Simulation summary

Measurements on unstrained CdSe (α, P63mc) find a band gap of 1.74 eV (298 K). Calculations on wurtzite CdSe (P6$_{3}$mc) (+1.2% (0001) biaxial strain) with r2SCAN yield a computed band gap E$_{g}$ of 1.05 eV. Calculations on Li4AuF5 (R-3m) with PBE yield a computed band gap E$_{g}$ of 0.46 eV. Calculations on BiGaSn$_{2}$Y$_{2}$ (Amm2) with PET-OMAD-S (machine-learned potential) (remark: without LO-TO splitting) yield a top zone-centre optical mode of 182 cm⁻¹. With GFN1-xTB (tight binding), we obtain for wurtzite CSi (uniaxial strain ∥ [1-100]: +1.2%) a strain energy E$_{s}$ of 1.771 meV/atom and an axial stress under uniaxial loading (tensile positive) of 4.178 GPa. Calculations on Ge$_{2}$Hg$_{2}$Mn (Fmmm) with MACE-MPA-0 (machine-learned potential) (remark: not the ground state) yield a compression modulus of 57 GPa. Calculations on Ge$_{2}$O$_{8}$SiSn (Cmm2) (-1% (001) biaxial strain) with PBE yield an a of 6.247 angstrom, a unit cell dimension b of 6.370 angstrom, a c of 5.938 angstrom, a theoretical density of 5.904 g cm⁻³, a mean distance to the closest neighbouring atom of 1.860 angstrom and a d$_{min}$(O–first shell) of 1.809 angstrom. With PBE, we obtain for Sr2TiTaO6 (P4/mmm) (+3% uniaxial strain along [100]) a computed band gap E$_{g}$ of 0.00 eV. Calculations on ordered Sn$_{0.5}$Si$_{0.5}$Se$_{2}$ (I-4) with r2SCAN yield an electron effective mass m* of 0.81 m_0. With r2SCAN, we obtain for CdZn2HgSe2Te2 (Cmm2) (+4.5% shear strain between [010] and [100]) a mean distance to the closest neighbouring atom of 2.584 angstrom, a d$_{min}$(Cd–first shell) of 2.658 angstrom and a distance from Cd to its farthest first-shell neighbor of 2.811 angstrom. Calculations on BiSbTe$_{4}$ (C2/m) with PBEsol yield an E$_{f}$ of -0.06 eV/atom. With HSE06@PBE, we obtain for ordered GaSe$_{0.5}$S$_{0.5}$ (Cm) a computed band gap E$_{g}$ of 1.91 eV. With r2SCAN, we obtain for rock-salt LiCl (Fm-3m) (+2% biaxial strain in the (001) plane) (remark: doubtful) a lowest zone-center optical phonon frequency (negative if imaginary) of -171.2 cm⁻¹. With PET-OMAD-S (machine-learned potential), we obtain for CaLaSn$_{6}$ (P4/mmm) a lowest zone-center optical phonon frequency (negative if imaginary) of 45.07 cm⁻¹. With AM05, we obtain for Pb4As (I4/mmm) an atomic volume of 28.7 A^3/atom. With rev-vdW-DF2, we obtain for ordered In$_{0.5}$Sc$_{0.5}$N (P3m1) (uniaxial strain ∥ [1-100]: -1%) a computed minimum direct band gap of 1.318 eV. With HSE06, we obtain for Sn2GeSiO8 (P2/m) (-3% biaxial strain in the (001) plane) a computed minimum direct band gap of 3.790 eV. Calculations on Ca$_{2}$CoFeO$_{6}$ (Fm-3m) (at the lattice parameters of Sr$_{2}$FeCoO$_{6}$) with LDA yield a net magnetic moment μ of 0.53 Bohr magnetons per atom. Calculations on a 2D slab of CuO$_{2}$Sn with LDA (remark: doubtful) yield a work function Φ of 5.46 eV. Calculations on Mg$_{3}$P$_{4}$Sb$_{2}$ (P-43m) with PBEsol yield an E$_{f}$ of -0.09 eV/atom. With PBE+D3(BJ), we obtain for MoS$_{8}$V$_{2}$W (P3m1) a net magnetic moment μ of 0.13 Bohr magnetons per atom. With PBE, we obtain for Sn2SiGe7C10 (C2) (+2.25% shear strain between [100] and [001]) a mean distance to the closest neighbouring atom of 1.998 angstrom, a d$_{min}$(Ge–first shell) of 1.992 angstrom and a distance from Ge to its farthest first-shell neighbor of 2.037 angstrom. With PET-OMat-S (machine-learned potential), we obtain for Cu$_{2}$Ni$_{2}$Rh (I4/mmm) an elastic stiffness c44 of 103.2 GPa, a ν$_{H}$ of 0.341, a longitudinal sound velocity v$_{l}$ (polycrystalline) of 5.254 km s⁻¹, a v$_{t}$ (polycrystal) of 2.582 km s⁻¹ and a θ$_{D}$ from elastic constants of 377.7 K. Calculations on GeSi$_{7}$Ta$_{2}$V$_{2}$ (Imm2) with AM05 yield a density of states N(E) averaged over approximately E$_{F}$ ± 0.4 eV of 0.354 states/eV per atom. Calculations on PtS$_{4}$Sn (P2/m) with MACE-MPA-0+D3(BJ) (machine-learned potential) yield an E$_{f}$ of -0.50 eV/atom. Calculations on YSc3GaN5 (R3m) with r2SCAN yield an ε$_{s}$ of 52.4. Calculations on ordered AgCl$_{0.6}$I$_{0.4}$ (Immm) (+3% (001) biaxial strain) with PBEsol yield a distance from Cl to its farthest first-shell neighbor of 2.945 angstrom and an out-of-plane strain normal to (001) of -3.826 %. Calculations on GaScN2 (P3m1) (on the lattice of GaAlN2) with PBE yield a mean distance to the closest neighbouring atom of 1.912 angstrom and a ⟨d⟩ from the Sc site to its 4 NNs of 1.976 angstrom. Calculations on NbO$_{8}$Zr$_{3}$ (I4/mmm) with PBE yield an atomic volume of 11.0 A^3/atom. Calculations on ordered PbS$_{0.2}$Se$_{0.8}$ (I4/mmm) (-0.75% (110) biaxial strain) with PBE yield a strain energy E$_{s}$ of 1.390 meV/atom and an average in-plane normal stress (+ tensile, − compressive) of -1.017 GPa. With PBE+D3(BJ), we obtain for WMo3S8 (Pmm2) (+2% biaxial strain in the (010) plane, other dimensions held) a mean distance to the closest neighbouring atom of 2.414 angstrom, a d$_{min}$(Mo–first shell) of 2.414 angstrom and a distance from Mo to its farthest first-shell neighbor of 2.423 angstrom. Calculations on N$_{2}$WZr (P-6m2) with revPBE (remark: doubtful: it includes the strain energy of another functional's geometry) yield an E$_{f}$ of -0.62 eV/atom. Calculations on TlNiHf2F11 (P-1) with r2SCAN yield a maximum local spin moment of 1.800 μB.